Simulation summary

When Nb6RuPd (space group I4/mmm, tetragonal) is calculated with DFT-r2SCAN, the perceptual lightness L* is 85, the CIE a* is -1, the b* is 6 and the C* value in CIELAB color space is 6.
We ran DFT-r2SCAN on SmNiB4 (space group I4/mmm, tetragonal) and found that its perceptual lightness L* is 74, its CIE a* is 1, its b* is 7 and its C* value in CIELAB color space is 7.